DFT results

Sc2InN3 in Pmmn, (001) surface, 9.6 Å film
functional: HSE06
theoretical energy gap: 0.59 eV